Crystal & Symmetry & Method & Remark & Result \\
\hline
AgTiO(AsO4) & C2/c & r2SCAN & - & mean Bader charge (Ag) 0.75 e; mean Bader charge (Ti) 2.40 e; mean Bader charge (As) 2.85 e; mean Bader charge (O) -1.20 e \\
Gd₃Ni₂ & C2/m & r2SCAN & - & energy of formation -0.26 eV per atom \\
LiCuV₄O₁₂ & C2 & r2SCAN shifted to the HSE06 gap & - & calculated onset above band gap 0.18 eV; onset of direct absorption at 10 per μm 2.41 eV; direct absorption at 589 nm 0.00 per μm; efficiency of an ideal solar cell 0.5 μm thick by direct absorption 15.6 % \\
C₁₀H₁₆BrCuN₄Se₂ & C2/c & r2SCAN+rVV10 shifted to the HSE06 gap & - & onset of direct absorption at 1 per μm 4.21 eV; calculated onset above band gap 0.00 eV; onset of direct absorption at 10 per μm 4.22 eV; direct absorption at 589 nm 0.00 per μm; efficiency of an ideal solar cell 0.5 μm thick by direct absorption 0.0 % \\
CrMnFeGa & I4̄m2 & r2SCAN & - & mean Bader basin volume (Cr) 12.0 Å³; mean Bader basin volume (Mn) 12.6 Å³; mean Bader basin volume (Fe) 13.5 Å³; mean Bader basin volume (Ga) 15.0 Å³ \\
C14H14Zr & Cc & r2SCAN+rVV10 & - & mean Bader basin volume (Zr) 12.8 Å³; mean Bader basin volume (C) 11.5 Å³; mean Bader basin volume (H) 6.5 Å³ \\
SrMgMn(PO4)2 & P-1 & HSE06 & - & calculated least direct gap 5.24 eV \\
Rb3TaTeSe3 & R3m & r2SCAN+rVV10 & - & mean Bader charge (Rb) 0.80 e; mean Bader charge (Ta) 1.77 e; mean Bader charge (Te) -1.07 e; mean Bader charge (Se) -1.04 e \\
Ga4Bi3As & P-43m & r2SCAN+rVV10 & - & interband ε2 (3 eV) 14; interband ε2 (5 eV) 9.7 \\
BaCuCrS3 & P21/m & r2SCAN & - & field gradient Vzz (Ba) -7.63 ×10²¹ V/m²; field gradient's asymmetry (Ba) 0.25; quadrupole coupling size (Ba) 43.5 MHz; highest NQR line (Ba) 22.0 MHz; field gradient Vzz (Cu) -0.95 ×10²¹ V/m²; field gradient's asymmetry (Cu) 0.08 \\
Ba₂SrPd₄Sn₃ & P4̄m2 & r2SCAN & - & volume 25.9 Å³ per atom \\
BaPdPtGa₂ & I4̄m2 & r2SCAN & - & absorption of a small sphere in water (400 to 700 nm) 31 μm²/μm³; absorption of a small sphere in water (700 to 1350 nm) 5.3 μm²/μm³ \\
Ti₂NbPd₉ & P4/mmm & r2SCAN & - & largest spin moment within a sphere 0.40 μB \\
KHoBeF₆ & P2₁/m & HSE06 & 4f levels left out & calculated band gap 9.86 eV \\
Ba₂Au₄SnGe₃ & P4̄m2 & HSE06 & - & calculated band gap 0.00 eV \\
Pt₉Ga₂Sb & P4/mmm & r2SCAN & - & reflectance (450 nm) 60 %; reflectance (550 nm) 64 %; reflectance (633 nm) 61 %; reflectance (650 nm) 61 % \\
ZrNi₉Sb₂ & P4/mmm & r2SCAN & - & shear modulus 79.4 GPa; Young's modulus 209 GPa; Poisson ratio 0.31; density 9.44 g/cm³; hydrostatic bulk modulus 187 GPa; universal anisotropy index 0.19 \\
Mg8In2Ga & Immm & r2SCAN & - & mean Bader basin volume (Mg) 9.4 Å³; mean Bader basin volume (In) 58.1 Å³; mean Bader basin volume (Ga) 51.0 Å³ \\
Ba2PdIn7 & P-4m2 & r2SCAN & - & electrons per atom (filled shells, In 5p) 2.3; band centre from the Fermi level (filled shells, In 5p) -2.74 eV \\
SrCa₂FeH₈ & P3̄m1 & r2SCAN shifted to the HSE06 gap & - & refractive index at 589 nm (across c) 1.96; refractive index at 589 nm (along c) 1.92 \\
Ag7Al2 & P-3m1 & r2SCAN & - & electrons per atom (filled shells, Ag 4d) 9.8; band centre from the Fermi level (filled shells, Ag 4d) -5.19 eV; electrons per atom (filled shells, Al 3p) 2.7; band centre from the Fermi level (filled shells, Al 3p) -3.31 eV \\
La3Mg5 & Im-3m & r2SCAN & - & states at the Fermi level per eV per atom of its element (La 5d) 1.48; states at the Fermi level per eV per atom of its element (La 4f) 0.16 \\
K₄CdV₅O₁₅Cl & P4 & HSE06 & - & calculated least direct gap 3.58 eV; calculated band gap with spin-orbit coupling 3.54 eV \\
Ca2RhZn6 & P-3m1 & r2SCAN & - & energy of formation -0.34 eV per atom \\
LaCu₃Cr₄O₁₂ & Im3̄ & HSE06 & - & calculated band gap 1.71 eV \\
Cu₄AgSb & F4̄3m & r2SCAN & - & nearest neighbours (Cu–Cu) 2.47 Å; nearest neighbours (Cu–Ag) 2.91 Å; nearest neighbours (Cu–Sb) 2.91 Å \\
Ag2CuMgF6 & P21/c & r2SCAN & - & electron density of states mass 10 m_e; effective density of conduction states at 300 K 8e+20 per cm³; distance to the next conduction band of its spin 0.93 eV; hole mass 20 m_e; hole density of states mass 15 m_e; effective density of valence states at 300 K 1.5e+21 per cm³ \\
BiSnTaO₆ & P3̄1c & r2SCAN & - & energy above hull 87 meV/atom; cohesive energy 5.55 eV/atom; density 8.15 g/cm³; formation energy with spin-orbit coupling -2.089 eV/atom \\
Ba2LaNpO6 & P21/c & r2SCAN+U & - & energy of formation -3.41 eV per atom \\
MnPd₃O₆ & Cmmm & r2SCAN+U & - & electrons per atom (filled shells, Mn 3d) 5.1; band centre from the valence band top (filled shells, Mn 3d) -2.93 eV; electrons per atom (filled shells, Pd 4d) 8.1; band centre from the valence band top (filled shells, Pd 4d) -3.91 eV; electrons per atom (filled shells, O 2p) 4.9; band centre from the valence band top (filled shells, O 2p) -4.44 eV \\
CaLaPdGe₂ & C2/m & r2SCAN & - & unscreened plasma energy of free electrons 2.36 eV; least unscreened plasma energy over polarisations 1.68 eV; lowest plasmon 13.64 eV; sunlight absorbed by an opaque piece 52 %; daylight through a 10 nm film 28 %; width of hyperbolic range 0.00 eV \\
ZrCoRuIn & F-43m & r2SCAN & - & elastic constant (C11) 252 GPa; elastic constant (C12) 105 GPa; elastic constant (C44) 93.7 GPa \\